Simulation summary

crystal	symmetry	system	functional	remark	workfunction [eV]
La4AsTe3(10-10) surface	R-3m, #166	3.8 Å film	HSE06	-	3.04
TiIrCuAl(110) surface	F-43m, #216	4.3 Å film	r2SCAN	-	4.35
MgHfBi	-	(100) slab, about 11 Å thick ({110} on the underlying tetragonal axes), with Al for the outermost Mg	HSE06	-	4.18
CoPt2Ni	-	(100) slab, about 9 Å thick ({110} on the underlying tetragonal axes)	r2SCAN	doubtful: the cell isn't fully relaxed	5.10
SnGe3(11-20) surface	R-3, #148	15.5 Å film	r2SCAN+SOC	-	4.65
WAl	-	(001) slab, about 12 Å thick ({100} on the underlying cubic axes), with Si for the outermost Al	PBEsol	-	4.37
MoPt4(110) surface	I4/mmm, #139	7.7 Å film	r2SCAN	-	5.15
NbRhNi(100) surface	Amm2, #38	5.8 Å film	LDA	-	4.67
Cu2Sb3(10-11) surface	R-3c, #167	8.4 Å film	LDA	-	4.66
Y3PtZn3Si2	-	(10-10) slab, about 12 Å thick (on the ordered crystal's own axes), with La for the outermost Y	r2SCAN	-	2.42
NbSn3S8	P2/m, #10	2D form, 1 layer	r2SCAN+D3(BJ)	-	5.77
ScTa2Ga4	I4/mmm	(101) surface, 8.4 Å film	r2SCAN-L	-	4.54
WIr(110) surface	P4/mmm, #123	5.8 Å film	r2SCAN+SOC	-	4.81
Ba2NiP	R3m	(11-20) surface, 6.1 Å film	mBEEF	-	2.17
MnTiVS4(010) surface	Cm, #8	4.9 Å film	PBEsol	-	5.13
La3NiSn	P63/mmc	(10-10) surface, 19.2 Å film	r2SCAN+rVV10	-	3.11
Sc4ZrPd5(110) surface	P4/mmm, #123	6.8 Å film	r2SCAN	-	3.65
Cu4GaTe5(11-20) surface	R3m, #160	8.3 Å film	MVS	-	5.32
ZrPd2Al5	-	(100) slab, about 10 Å thick (on the ordered crystal's own axes), with In for the outermost Al	WC	-	4.08
HfTaS2Se2	P2/m, #10	2D form, 1 layer	rev-vdW-DF2	doubtful	5.19
Zr3Mn2Zn(110) surface	P4/mmm, #123	9.0 Å film	PBEsol	-	4.15
1T-niobium(IV) telluride	P-3m1, #164	2D form, 4 layers	HSE06+D3(BJ)	-	4.75
TaCo4Ga3(100) surface	I4/mmm, #139	4.1 Å film	HSE06	doubtful	4.33
CaAg2In(110) surface	Fm-3m, #225	4.9 Å film	r2SCAN+D3(BJ)-ATM	doubtful	3.11